Simulation summary

## tetragonal Mg$_{5}$Pd$_{4}$Ag intermetallic (space group P4/mmm)
r2SCAN meta-GGA results
wavelength at the reflectance minimum: 480 nm
dip reflectance: 54 %